Q: What does r2SCAN+rVV10 give for PdTaF<sub>6</sub> (C2/m)?
A: The electron effective mass m* is 49.00 m_e.